Simulation summary

formula & symmetry & system & theory & remark & result \\
\hline
bare C54 TiSi₂(001) surface & - & reaction [C4H10O3P]H* + Hf(NMe2)4 → [C4H10O3P]Hf(NMe2)3* + HNMe2 (Hf(NMe2)4 = tetrakis(dimethylamido)hafnium) at a full inhibitor layer of butylphosphonic acid (bound by BuPO3H2 → PC4H10O3* + H*; 3.8 per nm²), 1.57 nm² cell, gas at 10 Pa & transition-state theory on r²SCAN+rVV10 & not checked against measurements; from a constrained structure, not a true saddle; other bonds change too; the slab has a lower form; the top may be a constrained point on the way into the layer; with estimated vibrations & log10 of the net rate per site in s⁻¹, ignoring competing reactions (150 °C) -2.4; log10 of the net rate per site in s⁻¹, ignoring competing reactions (250 °C) -3.2; log10 of the net rate per site in s⁻¹, ignoring competing reactions (350 °C) -3.8 \\
a-SiN:H with 20 at.% H (Si₄₄N₆₂H₂₆ model) & - & reaction Si-H + H2S → Si-SH + H2 of one molecule with one Si-H bond, lowest found in a search over such bonds & rev-vdW-DF2 on r²SCAN+rVV10 geometries & barely checked against measurements; the glass is a bond-switching model; probably about 0.2 eV too low, to judge by coupled cluster on molecules & transition-state energy (relative to the free gas and the empty glass) 1.05 eV \\
wurtzite Zn0.67Mg0.33O with Sn on 2.08% of the cation sites and compensating vacancies on 2.08% of the cation sites & - & stress-free, one quasi-random Zn30Mg16SnO48 cell, single domain & r²SCAN+rVV10 & not checked against measurements; linear only in small strains & elastic constant C11 198 GPa; elastic constant C12 121 GPa; elastic constant C13 102 GPa; elastic constant C33 110 GPa; elastic constant C44 43 GPa \\
amorphous oxide with a metal composition of In:Ga:Zn = 1:1:4 & - & O atom (bonded to 4 Zn; 2.90 Å from the defect) at interstitial H (charge +1; as a hydroxyl; nearest metals Zn at 2.3 Å, Zn at 2.4 Å, Zn at 2.5 Å, Zn at 2.6 Å and In at 2.7 Å) & r²SCAN & such values missed their lab check; a learned potential made the glass; the sign means little, as η is near 1 & quadrupole coupling C_Q of ¹⁷O -1.71 MHz; field-gradient asymmetry η 0.98 \\
O₂ on amorphous Al₂O₃ bearing 7.2 nm⁻² F & - & coverage 0.90 per nm², intact & HSE06-D3//r²SCAN+rVV10 & not checked against measurements; one small patch, and a learned potential made the glass; the surface is metastable, as it has a lower form & adsorption energy (negative if bound) -0.19 eV \\
bare (100) face of TiN & - & methanesulfonic acid adsorbed, 1.16 nm² cell, gas at 10 Pa & transition-state theory on rev-vdW-DF2//r²SCAN+rVV10 & not checked against measurements & log10 of the equilibrium fractional coverage by the intact molecule, ignoring reactions (250 °C) -5.8 \\
gaseous WO2I & - & name: iododioxotungsten & ωB97X-D3(BJ) & - & zero-point energy 0.178 eV \\
α-quartz silica & #154 & vanadium-on-Si substitution, with the pure elements as reservoirs & HSE & a hybrid suits this metal reservoir poorly; not checked against measurements & formation energy with Fermi level in mid gap 1.69 eV; most stable charge with Fermi level in mid gap 0.00 e; formation energy with Fermi level at valence band top (charge +1) -1.18 eV; formation energy with Fermi level at valence band top (charge 0) 1.69 eV; formation energy with Fermi level at valence band top (charge -1) 6.56 eV \\
C₂F₅ + CN dissociation channel of the isolated C₂F₅CN molecule & - & parent molecule: pentafluoropropionitrile & PBE0-D3(BJ)//ωB97X-D3(BJ) & not checked against measurements & bond dissociation energy at 0 K 4.74 eV \\
a free-standing (110) film of 7 cation layers cut from rock salt (Fm-3m) AlN & - & bare & HSE06 on r²SCAN+rVV10 geometries & not checked against measurements; the k-mesh can miss a band edge & ionisation energy (mean of both faces) 5.19 eV; electron affinity (mean of both faces) 2.92 eV; theoretical band gap (counting any surface states) 2.27 eV \\
gas-phase dissociative electron attachment e⁻ + BMe(OH)2 → BMe(OH)⁻ + OH & - & - & PBE0-D3(BJ)//ωB97X-D3(BJ) & not checked against measurements & thermochemical threshold energy at 0 K 6.14 eV \\
alpha-germanium & - & Ba_Ge & HSE & a further charge may be stable; this method missed its lab check & highest stable charge 0.00 e \\
gaseous W(OH)6 & - & - & PBE0-D3(BJ) & - & shortest W-O distance (centre to ligand) 1.879 Å; longest W-O distance (centre to ligand) 1.932 Å; intrinsic atomic orbital charge on the central W 2.12 e; Bader charge on the central W 3.26 e \\
the reaction CHF2* → CF2* + H* on Rh(111) & - & - & RPBE//rev-vdW-DF2 & - & activation barrier from the adsorbed reactant 0.48 eV \\
melt-quenched amorphous InGaZnO₄ (quench rate 3 K/ps) & - & O atom (bonded to 1 In and 2 Ga; 2.91 Å from the defect) at interstitial H (charge -1; as H on metal; nearest metals Zn at 1.6 Å, Zn at 1.8 Å, Ga at 2.8 Å, Ga at 3.0 Å and In at 3.1 Å) & LAK on r²SCAN geometries & such values missed their lab check; a learned potential made the glass; usually not the lowest form at this charge & quadrupole coupling C_Q of ¹⁷O 3.73 MHz \\
4H-silicon carbide & - & Niᵢ, in its lowest form at each charge & HSE & not checked against measurements & relaxation volume (charge +1, Fermi level at the valence band top) 9.4 Å³; relaxation volume (charge +1, Fermi level at the conduction band bottom) 9.8 Å³; slope of the formation energy with tensile biaxial strain in the (001) plane (charge +1, Fermi level at the valence band top) -282 meV/%; slope of the formation energy with tensile strain under uniaxial stress along [100] (charge +1, Fermi level at the valence band top, minimum over orientations) -116 meV/%; slope of the formation energy with tensile strain under uniaxial stress along [100] (charge +1, Fermi level at the valence band top, maximum over orientations) -102 meV/% \\